crystal, symmetry, case, expt., theory, result
(11-20) Hg2PBr surface, "R3m, rhombohedral", film 4.3 angstroms in thickness, -, PBE, calculated smallest direct gap 2.372 eV
ordered Sn0.4Si0.1Ge0.5, "R3m, rhombohedral", "N_{Ge} defect (next to 3 Ge and 1 Sn), 6.67% N doping", -, r²SCAN+D3(BJ), density of states within about 0.4 eV of the Fermi level 0.165 states/eV per atom
Fe3Ni4, R3m, -, -, PBE, lattice constant a 2.513 Å; lattice constant c 43.39 Å
TiNbC2 (titanium niobium carbide), "R-3m, rhombohedral", "neutral V_{C} defect, supercell size: 28 atoms", -, PBE, density of states within about 0.4 eV of the Fermi level 0.289 states/eV per atom
WC-type WN, -, "O_{N} defect, 1 out of 18", -, PBEsol, substitution energy -0.27 eV
MnPdGe, P-62m, "(10-10) surface, 4.0 Å film", -, LDA, mean distance to the nearest neighbour 2.520 Å; distance between the film's outermost nuclei 2.306 Å; shortest distance between two atoms 2.452 Å
K2PtF6, P-3m1, "(10-10) surface, 10.2 Å film", -, HSE06@PBE, calculated smallest direct gap 4.676 eV
GaInO3, R3c, -, "GaInO3 (β-Ga2O3 type, C2/m): band gap 3.3 eV (approximate)", r²SCANh, calculated band gap 3.31 eV